crystal, case, functional, calculated band-gap energy [eV]
TiPdIn, "(10-10) film, about 8 Å thick", HSE06, 0.00
CoPt₂Cu, "(110)-oriented film, approximately 8 Å thick", PBEsol+DMFT, 0.00